Simulation summary

TASK run on oxygen vacancy with an added hydrogen atom near the interface of SiO₂ deposited on the polar faces of GaN, 2.5 Å inside the a-SiO₂ layer, measured from interface 1 with the Ga-face (0001) of GaN (remark: one site in one model; shallow levels aren't counted; the passivant doesn't stay bonded at the defect; the defect moves or rebonds away from this site) finished: lowest-energy charge state with the Fermi level at the GaN valence band edge = 3 e, equilibrium charge state with EF at the conduction band edge of GaN = -1 e
TASK run on Si on Ga's site with added H near the interface of Si3N4 on the polar faces of GaN, 0.8 Å into the GaN from interface 1, the Ga face, (0001), of GaN against Si3N4 (remark: one site in one model; shallow levels aren't counted; its depth differs with its charge) finished: lowest-energy charge state with the Fermi level at the GaN valence band edge = 2 e, equilibrium charge state with EF at the conduction band edge of GaN = 0.00 e
TASK run on N vacancy close to the GaN(0001)/HfO₂ interface, 4.1 Å into the GaN from interface 1 (Ga-face (0001) GaN against HfO₂), site bonded to 4 Ga (remark: one site in one model; shallow levels aren't counted) finished: lowest-energy charge state with the Fermi level at the GaN valence band edge = 3 e, equilibrium charge state with EF at the conduction band edge of GaN = -1 e
HISS run on interstitial H atom near the interface of Al₂SiO₅ with GaN(0001), 5.0 Å into amorphous Al₂SiO₅ from interface 1, Ga face (0001) of GaN against Al₂SiO₅, bonded to 1 O at charge +1 and to 1 Si at charge -1 (remark: one site in one model; shallow levels aren't counted) finished: lowest-energy charge state with the Fermi level at the GaN valence band edge = 1 e, equilibrium charge state with EF at the conduction band edge of GaN = -1 e
HSE06 hybrid DFT run on interstitial hydrogen close to the interface between pseudomorphic Al₀.₅Ga₀.₅N and GaN(0001), site in GaN, distance to interface 1 = 2.7 Å, GaN(0001) of Ga polarity next to Al₀.₅Ga₀.₅N, q = +1: bound to 1 N, q = -1: bound to 3 Ga (remark: one site in one model; shallow levels aren't counted; its depth differs with its charge) finished: lowest-energy charge state with the Fermi level at the GaN valence band edge = 1 e, equilibrium charge state with EF at the conduction band edge of GaN = -1 e